Calculated properties

boron in silicon (001) strained by +3% and exposed to arsenic at Δμ = −0.31 eV by r²SCAN => clearing potential -0.896 eV, mean surface stress 2.00 N/m, distance to a phase boundary 0.52 eV, segregation energy -0.156 eV